excess oxygen atom in a-Ti$_{35}$Si$_{22}$N$_{43}$, averaged over structural models, ZPE neglected
functional: r2SCAN
remark: not checked against measurements; a site's energy may be too low, if the glass itself settled; a most stable site has a host atom moved to another place, and a lower one may have been missed; a learned potential made the glass
solution energy at the most stable site (per atom, from triplet O2 gas): -4.27 eV

wurtzite-type AlN with boron substituted on 4.17% and lanthanum on 4.17% of the cation sites, zero pressure, one Al$_{44}$B$_{2}$La$_{2}$N$_{48}$ SQS
functional: r2SCAN+rVV10
effective coordination number of Al: 4.0
mean bond length of Al: 1.894 Å
effective coordination number of B: 3.9
mean bond length of B: 1.666 Å
effective coordination number of La: 4.0
mean bond length of La: 2.286 Å

Si dangling bond back-bonded to three N atoms near the interface of Si$_{3}$N$_{4}$ on the polar faces of GaN, 5.1 Å into the amorphous Si3N4 from interface 2, the N face, (000-1), of GaN against Si3N4, total charge 0, reaction: Si-H + H′2 → Si-H′ + HH′
functional: r2SCAN+rVV10 + transition-state theory with a kT/h prefactor
remark: one path at one site in one model; a route with other bond changes is lower; not checked against measurements
log10 of the zero-point-corrected forward rate per second (at 125 °C): -19.4
log10 of the zero-point-corrected forward rate per second (at 400 °C): -6.0
log10 of the zero-point-corrected reverse rate per second (at 125 °C): -19.4
log10 of the zero-point-corrected reverse rate per second (at 400 °C): -6.0

bare Ge(100) slab with buckled Ge–Ge dimers in p(2×2) periodicity, reaction SiHCl3 → SiHCl2* + Cl*, A = 1.28 nm² per cell
functional: r2SCAN+rVV10
length of the new Si-Ge bond in the product: 2.37 Å
length of the new Cl-Ge bond in the product: 2.20 Å

clean W(110), reaction [C4H3N]H* + MoCl5 → [C4H3N]MoCl4* + HCl at a full inhibitor layer of pyrrole (bound by pyrrole → C4H4N* + ½ H2; 4.7 per nm²), A = 1.48 nm² per cell
functional: rev-vdW-DF2//r2SCAN+rVV10
remark: not checked against measurements
reaction energy (from the separated reactants to the adsorbed products): -0.98 eV

an O vacancy near the interface of amorphous SiO2 on amorphous InGaZnO4 (model 2), 0.5 Å into the amorphous InGaZnO4 from interface 2, at a site bonded to 2 In + 1 Si
functional: HISS
remark: one site in one model; one charge is only metastable; the defect moves or rebonds away from this site; not converged with the cell's size; a lower structure may be missing; the same calculation in HSE06 missed its lab check
transition level above valence band of amorphous InGaZnO4 (+2/+1): 5.05 eV

non-crystalline Al$_{2}$O$_{3}$ carrying 7.2 OH per nm² of surface, F atom (bonded to C; one of 2 alike) of intact adsorbed CF2, 0.90 nm⁻² coverage
functional: HSE06 ΔSCF on r2SCAN+rVV10 geometries
remark: not checked against measurements; one small patch, and a learned potential made the glass; the surface is metastable, as it has a lower form; at best metastable, as a reacted form is lower; a bond of the surface opens
core-level F 1s binding-energy shift (relative to F bonded to C in gaseous CF2): -4.53 eV

cyclo[CH2CH2CH2CHCHCH] adsorbed on Mo/N-terminated β-Mo2N(001)
functional: rev-vdW-DF2
shortest bond from adsorbate C to surface Mo: 2.24 Å
shortest bond from adsorbate H to surface Mo: 2.03 Å
longest C-H bond length within the adsorbate: 1.16 Å
longest C-C bond length within the adsorbate: 1.53 Å

[PbF(H$_{2}$O)$_{3}$]⁺(aq) + F⁻(aq) ⇌ [PbF$_{2}$(H$_{2}$O)](aq) + 2 H$_{2}$O
functional: DLPNO-CCSD(T)/CBS//B3LYP-D4 plus ωB97M-V/SMD solvation with no outer waters
remark: the same calculation in ωB97M-V/SMD missed its lab check; the method's mean absolute error on like measurements is 9.5 log units
log10 of the binding constant at 25 °C: 16.0

isolated neutral Ti–Cd atom pair, lowest of the calculated electronic states
functional: scalar-relativistic r2SCAN
remark: the basis may hold a barely bound electron too tightly
highest occupied orbital energy (0.25 Å apart): -0.92 eV

an O vacancy in amorphous Ga-Zn oxide (Ga:Zn = 1:5), 150-atom sample no. 1, Fermi level at the conduction band minimum, against ½O2
functional: r2SCAN
remark: a learned potential made the glass; not checked against measurements
lowest formation energy plus long-range migration barrier (charge +2): 3.79 eV

gaseous ScCl3, 10 Pa in 100 Pa of N2
functional: ωB97M(2)//PBE0-D3(BJ)
remark: not checked against measurements
log10 of the equilibrium fraction of formula units that are monomers (100 °C): -8.3
log10 of the equilibrium fraction of formula units that are monomers (200 °C): -5.2
log10 of the equilibrium fraction of formula units that are monomers (300 °C): -3.1
log10 of the equilibrium fraction of formula units that are monomers (400 °C): -1.7

ferroelectric orthorhombic hafnium oxide, Ti substituting for Hf (Ti$_\text{Hf}$), lowest-energy structure taken separately for each charge
functional: DD-r2SCAN
remark: not checked against measurements
relaxation volume (charge -1, Fermi level at the valence band top): -1.0 Å³
relaxation volume (charge -1, Fermi level at the conduction band bottom): -2.8 Å³

gaseous FeCpMe(CO), name: carbonyl(cyclopentadienyl)(methyl)iron
functional: ωB97M-V//ωB97X-D3(BJ)
ground-state spin multiplicity: 3

Cl-passivated Si(111) slab, one Cl per top Si atom, with 1.7 Cl per square nanometre adsorbed on it, surface area of 1.15 nm² per cell
functional: RPBE//r2SCAN+rVV10
remark: a rebuilt layer, which a real surface needn't reach; r2SCAN+rVV10 missed its lab check on level shifts
shift of the vacuum level from the unmodified surface (against the potential deep in the slab): 0.16 eV

strontium substituted on the hafnium site at the 180° domain wall on (010) in ferroelectric Pca2_1 Hf$_{0.5}$Zr$_{0.5}$O$_{2}$, wall propagation with O ions staying in their original cation tetrahedra, tetragonal pattern conserved, in-register polar layers, layer-by-layer cation alternation along the c axis, defect in charge state -2 at (0, 0, 0) of the nonpolar parent phase's cell, 1 defect per 53 Å² of domain wall
functional: LDA on r2SCAN+rVV10 geometries
remark: not checked against measurements; the wall slides freely from some places; uncorrected for its images' field, which can attract the wall
highest overall climb for the wall to pass the defect (easier direction): 0.476 eV
highest overall climb for the wall to pass the defect (harder direction): 0.526 eV